Calculated properties

InGa3Te4 (P3m1, no. 156), -1% biaxial strain in the (0001) plane by DFT-LDA => cell volume per atom 30 A^3/atom
SnTa2S4Se2, ultrathin sheet by DFT (PBEsol) => electron work function 5.3 eV
2H-Au, -0.5% biaxial strain in the (11-20) plane by PBEsol+D3 (remark: doubtful) => DOS within ~0.2 eV of E_F 0.319 states/eV per atom
HfZrO4 (Pmmn, no. 59), +0.8% biaxial strain in the (001) plane by DFT (PBE) => strain energy E_s 2.227 meV atom⁻¹, average in-plane stress (σ_xx + σ_yy)/2 (tensile > 0) 4.270 GPa